Calculated properties

| formula | space group | system | functional | remark | result |
|---|---|---|---|---|---|
| IGZO (InGaZnO4) | P2/m | N_{O}-Sn_{In} associate, ordered cations, In site: 6 O, ⟨d⟩ = 2.19 Å, O site: 1 Ga + 3 In, ⟨d⟩ = 2.15 Å, M = 1 μB (q = +3) and 2 μB (q = +2), metastable state for q = +2 | hybrid DFT (HSE06) | it has rearranged away from the named sites; one charge is never the lowest (negative U); the pair isn't bound at some charges; one vibration describes it poorly; such barriers missed their lab check, and real ones can be far lower | classical hole capture barrier at charge +2 from the configuration coordinate diagram 0.71 eV |
| dehydrated a-SiO2 surface carrying free OH groups (1.4 per nm²) alongside strained, exposed Si atoms | - | N atom (bonded to 2 C and Zr, and to Si of the surface) of intact adsorbed Zr(NEtMe)4, at a coverage of 0.69/nm² | PBEsol ΔSCF on r2SCAN+rVV10 geometries | not checked against measurements; one small patch, and a learned potential made the glass; the surface is metastable, as it has a lower form; at best metastable, as a reacted form is lower | N 1s CLS vs. N bonded to 2 C and Zr in gaseous tetrakis(ethylmethylamido)zirconium(IV) 1.75 eV |
| the reaction Ti(N(CH3)2)2Cl2* → Ti(CH3NCH2)(N(CH3)2)Cl2* + H* on Al-terminated γ-TiAl(110) precovered with 3.7 N(CH3)2 per nm² | - | 1.37 nm² cell | rev-vdW-DF2 | this method missed its lab check on clean surfaces' barriers; the program warned about an electronic state; no saddle was found on the path | proposed-path barrier height above the adsorbed initial state 1.69 eV; E_max of the proposed path vs. gas-phase reactant 1.10 eV |
| elementary step CHCHCHCHC* → CHCHCHC* + CH* over Al/Cu-terminated η2-CuAl(001) with lattice axes ordered b < c < a | - | - | RPBE//rev-vdW-DF2 | not checked against measurements | reaction energy with each species adsorbed separately 0.55 eV |
| amorphous Ga2O3 | - | Ga atom (neighbours O at 1.79, 1.88 and 1.88 Å; H at 1.62 Å; nearest metal Ga at 3.09 Å; 1.62 Å from the defect) at an O vacancy holding one H (charge +1; as H on metal; the missing O was bonded to 3 Ga; nearest metals Ga at 1.9 Å, Ga at 2.0 Å, Ga at 2.4 Å, Ga at 2.8 Å and Ga at 3.6 Å) | HSE06 on r2SCAN geometries | such values missed their lab check; a learned potential made the glass; the sign means little, as η is near 1 | nuclear quadrupole coupling constant C_Q of ⁷¹Ga 18.0 MHz; EFG tensor asymmetry 0.92 |
| monoclinic hafnium oxide | - | N_{O}-Ta_{Hf} associate, O site with 3 Hf ligands, mean bond length 2.08 Å, net spin moment 0 μB when the charge is +2 and 1 μB when it is +1 | DFT (r2SCAN) | one charge is never the lowest (negative U); such energies were too low in their lab check | vertical emission energy for recombination of a conduction band electron with the defect in charge state +2 0.36 eV |
| a-MgAl2O4 | - | one Kr atom | transition-state theory on rev-vdW-DF2 on r2SCAN+rVV10 geometries | not checked against measurements; a learned potential made the glass; uncertain by an order of magnitude or more; a real film may be far more permeable; in some cells a lower path may be missing, or the top is approximate, as no saddle converged | 5-cell median of log₁₀ permeability at 25 °C in the dilute limit, with permeability in mol·m/(m²·s·Pa) -112.6; 5-cell median of log₁₀ permeability at 200 °C in the dilute limit, with permeability in mol·m/(m²·s·Pa) -76.4; 5-cell median of log₁₀ permeability at 400 °C in the dilute limit, with permeability in mol·m/(m²·s·Pa) -58.0 |
| nickel (Ni) | Fm-3m | non-close-packed step running along [11-2] on the (111) surface, non-reconstructed (243) vicinal slab, 1 ML step height, 7.3 Å terrace width | RPBE on rescaled PBEsol geometries | such dipoles came out smaller than the few measured ones | dipole moment per step-edge period μ_step (positive for a work function decrease) 0.287 D |
| MFM capacitor at 0 V (ferroelectric: Pca21 Hf0.5Zr0.5O2 (111), both electrodes: Ir (111)) | - | 6 cation planes thick, ordered alloy, fcc Ir strained to fit the film, abrupt single-domain model, polarization counted from cubic fluorite, with 1/2 O removed and 1/2 F added for each outermost cation at its top interface, polarized away from the top interface | LDA on r2SCAN+rVV10 geometries | the same calculation in HSE06 missed its lab check | φBn at the interface where P points from the electrode into the film 1.49 eV; electron Schottky barrier height with polarization pointing toward the interface 1.88 eV; p-type SBH (polarization away from the interface) 2.46 eV; hole barrier Φh at the interface with positive bound polarization charge 2.07 eV |
| amorphous In-Zn oxide (In:Zn = 2:1) | - | Zn atom (bonded to 4 O; 3.29 Å from the defect) at an O vacancy holding one H (charge -1; as H on metal; the missing O was bonded to 3 In; nearest metals In at 1.8 Å, In at 2.1 Å, In at 2.7 Å, In at 3.5 Å and In at 3.6 Å) | DFT (r2SCAN) | such values missed their lab check; a learned potential made the glass; it may ionize in a larger cell; metals trap two of the electrons, and in HSE06 such forms are almost never as stable as charge +1 | ⁶⁷Zn NQCC (C_Q) 21.5 MHz; EFG tensor asymmetry 0.17 |
| surface reaction N2O_ads → N2_ads + O_ads on Rh(111) with 3.0 × 10¹⁴ cm⁻² of preadsorbed PF3 | - | simulation cell of 1.01 nm² in the surface plane | harmonic transition-state theory on optB88-vdW//rev-vdW-DF2 | the same calculation in rev-vdW-DF2 missed its lab check on clean surfaces' barriers | decadic logarithm of the forward rate coefficient in s⁻¹ at 200 °C 12.1; decadic logarithm of the forward rate coefficient in s⁻¹ at 300 °C 12.1; decadic logarithm of the forward rate coefficient in s⁻¹ at 400 °C 12.1; log10 of the reverse rate constant in s⁻¹ at 300 °C, per site at unit coverages -11.0; log10(reaction probability per collision from the gas) at 300 °C, site blocking by the layer ignored 0.0 |
| sinoite (disilicon dinitride oxide) | - | N_{O} defect, defect charge +1, Cs point symmetry | DFT (r2SCAN) | - | mean N–Si distance (defect N to 2 Si neighbours) 1.728 angstrom; net integrated spin magnetization 2 μB |
| shorted FeCAP made of (001)-oriented Pca21 HfO2 and W(110) electrodes | - | 8 cation planes thick, bcc W strained to fit the film, abrupt single-domain model, polarization counted from cubic fluorite, with 1 O added for each outermost cation at its top interface, polarized toward the top interface | TASK on r2SCAN+rVV10 geometries | not checked against measurements | Δ(E_CBM − EF) at the top interface relative to the stoichiometric termination -0.61 eV |
| aqueous MoO2(OH)-OMoO2OH + HF2⁻ reaction (Mo–O cleavage, MoO3 cluster model) | - | with 4 extra explicit water molecules and 1 M etchant, route where the new group first attaches to the metal | ωB97M-V/C-PCM//B3LYP-D4 | this method missed its lab check; the change with temperature is unreliable; the metal has fewer neighbors than in many solids, so may react far more easily than its film; the metal may hold too few waters; ωB97M-V's barriers on metals are below measured ones; forms with a further bridge, which can be much lower, were left out | log10 k (Eyring, per bond, k in s⁻¹, 80 °C, 1 M etchant) 7.3 |
| gallium zinc oxide (amorphous, 1 Ga per 1 Zn) | - | Ga atom (bonded to 4 O; 3.53 Å from the defect) (the lower in coupling of 2 such) at an O vacancy with one H 2.4 Å away (charge -1; as H on metal; the missing O was bonded to 1 Ga and 2 Zn; the metals nearest to the vacant site are Ga at 1.4 Å, Zn at 1.6 Å, Zn at 1.7 Å, Ga at 3.3 Å and Ga at 3.4 Å) | LAK on r2SCAN geometries | such values missed their lab check; a learned potential made the glass; metals trap two of the electrons | nuclear quadrupole coupling constant C_Q of ⁷¹Ga -13.5 MHz |
| β-silicon carbide | - | Cu_{Si} defect, total magnetic moment 2 μB for q = +1 and 3 μB for q = 0 | DFT (r2SCAN) | the spin is unsure; such energies were too low in their lab check | vertical emission energy for recombination of a conduction band electron with the defect in charge state +1 1.52 eV; E_opt (vertical), hole photoionization to the valence band from charge +1 0.20 eV |
| dissociation of aqueous [Au(HSO4)(H2O)] into H⁺ and [Au(SO4)(H2O)]⁻ | - | ligand, in any protonation state: sulfate | PBE0-D3(BJ)/SMD//B3LYP-D4 with no outer waters and a literature proton hydration energy | the same calculation in ωB97M-V/SMD missed its lab check; the method's mean absolute error on like measurements is 4.1 log units | −log Ka at 25 °C -0.9 |
| bare Ru(0001) surface | - | Cl atom (in Cl4W; bonded to W, and to Ru of the surface; one of 3 alike) of reacted WCl6 (split into Cl4W (on Ru) and 2 × Cl (on Ru)), at a coverage of 0.99/nm² | RPBE ΔSCF on r2SCAN+rVV10 geometries | not checked against measurements; other products may be lower | BE(Cl 2p3/2) + Φ(adsorbate-free surface) − BE(Cl 2p3/2, Cl bonded to W in WCl6 gas) -1.83 eV |
| theta-alumina | - | Mg_{Al}-Si_{Al} associate, charge +1, spin 1/2, on the Al site with 4 O at a mean 1.77 Å and the Al site with 6 O at a mean 1.93 Å, about C1 symmetry, nucleus: Al with 6 O at 1.87 to 1.96 Å, 1.96 Å from the atom with the most spin | DD-PBE0 on HSE06 geometries | HSE06, which gave the structure, may spread the hole too far; the isotropic part lacks core polarization | a_iso(²⁷Al) -15.8 MHz; axial part b of the aluminum-27 hyperfine interaction (A∥ = A_iso + 2b) 1.18 MHz |
| reaction Mo(CH2CHCH2)Cp(CO)2* → MoCp(CO)2* + CH2CHCH2* on Mo(111) | - | - | rev-vdW-DF2 | this method missed its lab check; the barrier may be far too high, as the path may not begin at the reactant's lowest pose | intrinsic activation energy of the surface step, from the adsorbed reactant 1.31 eV |
| Si/Ti-terminated TiSi(210) with one Si atom 0.7 Å below the surface replaced by S | - | b shortest, a longest axis (b < c < a) | RPBE on rescaled rev-vdW-DF2 geometries | the same calculation in rev-vdW-DF2 missed its lab check on pure metals | S-for-Si substitutional energy with μ(S) = E(H2S, gas) − E(H2, gas) and μ(Si) = E(solid Si) per atom 0.01 eV; segregation energy relative to the equivalent site 5.0 Å below the surface (negative if this site is favored) -0.72 eV |
| gallium nitride (GaN) | - | Mn_{Ga}-N_{i} associate, q = 0, S = 5/2, approximately C1 symmetry | PBEsol on HSE06 geometries | a state with opposed spins is lower; not HSE06's ground state | total spin population on the Ga atoms 0.21 electrons; total spin population on the Mn atoms 3.58 electrons; total spin population on the N atoms 1.20 electrons |
| RuO2 | P42/mnm | interstitial P, under 1 bar of P2, if no compound forms | RPBE on rescaled r2SCAN geometries | not checked against measurements; run without spin, though r2SCAN would give the crystal moments | log10 of the phosphorus solubility (atoms per host atom) at 400 °C -2.2; log10 of the phosphorus solubility (atoms per host atom) at 800 °C -3.3 |
| Ga_Si near the SiO2/Al0.25Ga0.75N polar-face interfaces | - | 1.8 Å into a-SiO2 from interface 1, where SiO2 meets the metal-polar (0001) face of Al0.25Ga0.75N, site with 4 bonds to O | HISS | one site in one model; the same calculation in HSE06 missed its lab check | (0/-1) charge transition level above the VBM of Al0.25Ga0.75N 1.33 eV |
| single In adatom at a square-microfacet (A-type) step on the Cu(111) surface | - | - | transition-state theory on PBEsol with r2SCAN+rVV10's prefactor | the same calculation in r2SCAN+rVV10 missed its lab check on barriers | jump rate per path over the step edge to the lower terrace at 25 °C 1.7e+07 s⁻¹; jump rate per path over the step edge to the lower terrace at 100 °C 1.5e+08 s⁻¹; jump rate per path over the step edge to the lower terrace at 250 °C 1.8e+09 s⁻¹; jump rate per path over the step edge to the lower terrace at 400 °C 7e+09 s⁻¹ |
| indium gallium oxide (amorphous, 1 In per 1 Ga) | - | Ga atom (bonded to 4 O; 3.76 Å from the defect) at an O vacancy (charge 0; the missing O was bonded to 3 In and 1 Ga; nearest metals Ga at 1.5 Å, In at 2.0 Å, In at 2.4 Å, In at 2.5 Å and Ga at 3.5 Å) | LAK on r2SCAN geometries | such values missed their lab check; a learned potential made the glass | nuclear quadrupole coupling constant C_Q of ⁷¹Ga 25.1 MHz |
| reactant complex of the gas-phase abstraction Ru(EtCp)(dmpd) + F → Ru(cyclo[C(CH2CH2)CHCHCHCH])(dmpd) + HF | - | doublet; dmpd: 2,4-dimethylpentadienyl | ωB97X-D3(BJ) | - | r(C–H) of the scissile bond 1.10 angstrom; Mayer bond order of the C–H bond broken in the reaction 0.96; F-H bond distance (bond that forms during the reaction) 2.59 angstrom; fluorine-hydrogen bond order from Mayer analysis for the bond that the reaction forms 0.00 |
| TaAs | I41md | free-standing 0.59 nm thick (001) film, 4 atomic layers, unlike faces with the top one Ta-terminated, with 8.4 O atoms/nm² adsorbed in an ordered layer on the top face, 300 K, current along the more conductive in-plane <100> axis, by projection on atomic spheres | DFT (r2SCAN) | - | ballistic conductance fraction on the O adatoms 3.5 %; layer-resolved ballistic conductance fraction (layer 1 from the top, Ta plane) 58.0 %; layer-resolved ballistic conductance fraction (layer 2 from the top, As plane) 3.9 %; layer-resolved ballistic conductance fraction (layer 3 from the top, Ta plane) 25.7 %; layer-resolved ballistic conductance fraction (layer 4 from the top, As plane) 8.9 % |
| the aqueous cleavage of the Si-N bond of Si(NH2)2(OH)-NH2 (a cluster model of silicon nitride) by OH⁻ with N(CH3)4⁺ | - | 3 further explicit waters, etchant at 1 mol/L, its parts already together, associative path | PBE0-D3(BJ)/SMD//B3LYP-D4 | this method missed its lab check; ωB97M-V's Si-N barriers are far below those from measured etch rates | Gibbs free energy barrier at 25 °C (largest rise from the reactants or any preceding minimum) 68.9 kJ/mol; log₁₀(k_TST/s⁻¹) per bond (25 °C, [preassociated etchant] = 1 M) 0.7 |
| 2H-tungsten diselenide | P6_3/mmc | Cl_{Se}-Mo_{W} associate, 2H polytype, at the measured lattice, charge +1, atom: Cl with 1 Mo at 2.47 Å and 2 W at 2.47 Å, part of the defect | HSE06 ΔSCF on r2SCAN geometries | such values missed their lab check, which had only other elements | Cl 2p core-level binding energy shift relative to substitutional Cl on the Se site in charge state +1 -0.12 eV |
| clean Ta(110) surface after uptake of 19.6 O atoms/nm² | - | reaction H2O(g) → O(surface) + H2(g), lateral cell area of 0.92 nm² | r2SCAN+rVV10 | this method missed its lab check; a rebuilt layer, which a real surface needn't reach | average reaction energy from zero to this coverage -2.41 eV |
| rock salt GaN with P on 4.17% of the anion sites | - | stress-free, Ga48P2N46 cell | DFT (LDA) | the same calculation in r2SCAN+rVV10 missed its lab check | ΔE vs. wurtzite (B4) 896.7 meV per formula unit |